DFT results

When LaZnAl (P4/nmm) is calculated with optB88-vdW, the calculated band gap is 0.00 eV.
We ran r²SCAN+D3(BJ) on Ga3Al2N3O3 (No. 25) and found that its mean electronic dielectric constant ε_∞ is 3.875 and its static refractive index n(0) averaged over directions is 1.969.